Simulation summary

triclinic K<sub>2</sub>NaIBr<sub>6</sub> [P-1, no. 2] by r2SCAN+rVV10 → distance to the next valence band 0.15 eV
monoclinic CaAu<sub>2</sub>(SO<sub>4</sub>)<sub>4</sub> [C2/m, no. 12] by r2SCAN → distance to the next valence band 0.05 eV
monoclinic NaGa(SeO<sub>4</sub>)<sub>2</sub> [C2/m, no. 12] by r2SCAN → distance to the next valence band 0.27 eV
tetragonal Ba<sub>5</sub>PtSe<sub>4</sub> [I4/mmm, no. 139] by r2SCAN+rVV10 → distance to the next valence band 0.00 eV
LiCa2Zn2P3 [P63/mmc] by r2SCAN → distance to the next valence band 0.00 eV
K2CaSi4O10 [P-1] by r2SCAN → distance to the next valence band 0.01 eV
RbK5Bi2 [P3m1] by r2SCAN+rVV10 → distance to the next valence band 0.00 eV
rhombohedral Pb<sub>3</sub>Bi<sub>2</sub>Te<sub>6</sub> [R-3m, no. 166] by r2SCAN+rVV10 → distance to the next valence band 0.08 eV
triclinic C<sub>11</sub>H<sub>16</sub>N<sub>2</sub>O<sub>2</sub>S [P-1, no. 2] by r2SCAN+rVV10 → distance to the next valence band 0.13 eV
orthorhombic Sn<sub>3</sub>O<sub>2</sub>F<sub>2</sub> [Pnma, no. 62] by r2SCAN+rVV10 → distance to the next valence band 0.00 eV
CuAuSe2S2 [P21/m] by r2SCAN → distance to the next valence band 0.09 eV
orthorhombic Rb<sub>2</sub>AgCdBr<sub>5</sub> [Cmc2<sub>1</sub>, no. 36] by r2SCAN+rVV10 → distance to the next valence band 0.03 eV
triclinic C<sub>18</sub>H<sub>16</sub>O<sub>3</sub> [P-1, no. 2] by r2SCAN+rVV10 → distance to the next valence band 0.00 eV
olivine cadmium orthogermanate by r2SCAN → distance to the next valence band 0.00 eV
C12H10Cl3N2Sb [P-1] by r2SCAN+rVV10 → distance to the next valence band 0.18 eV
C18H6Mg3O12 [R-3] by r2SCAN+rVV10 → distance to the next valence band 0.00 eV
orthorhombic NaCuTiO<sub>3</sub> [Pnma, no. 62] by r2SCAN → distance to the next valence band 0.00 eV
Ba6N3HCl2 [P-3m1] by r2SCAN+rVV10 → distance to the next valence band 0.00 eV
Hf2Pt2SnGe [Pm] by r2SCAN → distance to the next valence band 0.00 eV
orthorhombic SrCuScSeS<sub>2</sub> [Cmcm, no. 63] by r2SCAN → distance to the next valence band 0.03 eV
monoclinic K<sub>2</sub>TiS<sub>3</sub> [C2/c, no. 15] by r2SCAN+rVV10 → distance to the next valence band 0.11 eV
cubic antiperovskite Na<sub>3</sub>OI by r2SCAN → distance to the next valence band 0.00 eV
orthorhombic CsAgCdF<sub>6</sub> [Imma, no. 74] by r2SCAN → distance to the next valence band 0.28 eV
trigonal Tl<sub>2</sub>Pb<sub>2</sub>Ge<sub>2</sub>O<sub>7</sub> [P-3m1, no. 164] by r2SCAN → distance to the next valence band 0.00 eV
rhombohedral trilithium diindium tris(phosphate) (Li<sub>3</sub>In<sub>2</sub>(PO<sub>4</sub>)<sub>3</sub>) [R-3, no. 148] by r2SCAN → distance to the next valence band 0.00 eV
orthorhombic potassium tetrathiophosphate (K<sub>3</sub>PS<sub>4</sub>) [Pnma, no. 62] by r2SCAN+rVV10 → distance to the next valence band 0.07 eV
monoclinic Ba<sub>2</sub>SnF<sub>8</sub> [C2/m, no. 12] by r2SCAN → distance to the next valence band 0.16 eV
Zn(OH)2 [P212121] by r2SCAN → distance to the next valence band 0.00 eV
monoclinic rubidium lead cerium sulfide Rb2PbCe2S6 [C2/m, No. 12] by r2SCAN+rVV10 → distance to the next valence band 0.47 eV
orthorhombic CsNa<sub>2</sub>I<sub>3</sub> [Immm, no. 71] by r2SCAN+rVV10 → distance to the next valence band 0.00 eV
tetragonal Li<sub>2</sub>AgSbSe<sub>4</sub> [I-4, no. 82] by r2SCAN+rVV10 → distance to the next valence band 0.00 eV
K5LiGe2O7 [P21/c] by r2SCAN → distance to the next valence band 0.00 eV